Computed values

Formula & Symmetry & System & Method & DOS within ~0.2 eV of E$_{F}$ [states/eV per atom] \\
\hline
TiTaSn & I4/mmm & (001) surface plane, 21.9 Å thick layer & r2SCAN+SOC & 0.536 \\